formula, case, theory, remark, result
otherwise H-covered Si(001)-2×1, "band of the antisymmetric Si-H stretch of SiH3 bonded to Ge (2 modes per cell) at the reacting site after the step Si2H6(g) → SiH3* + SiH3* (at the two atoms of one dimer (bare Si and bare Ge)), 2.4 nm² cell", PBEsol, "not checked against measurements; the product may have lower forms; rough, from few k-points", IR intensity per cell summed over both in-plane directions 140 km/mol
alpha-cristobalite SiO2 (101) surface carrying 4.9 × 10¹⁴ single silanols/cm², "band of the O-Si stretch of SiH3 bonded to O (mixed with the Si-O stretch of O bonded to Hf and Si; symmetric Hf-O stretch of O bonded to Hf and Si; one mode per cell) at the reacting site after the step Hf-O-H* + SiH3(NiPr2) → Hf-O-SiH3* + HNiPr2 (earlier: HfCl4 binds at O-H and loses Cl as HCl, then H2O replaces the grafted group's Cl with OH, releasing HCl (three times)), 1.6 nm² cell", rev-vdW-DF2, not checked against measurements; the product may have lower forms, "infrared intensity I⊥ (per cell, field perpendicular to the surface plane) 9.9 km/mol"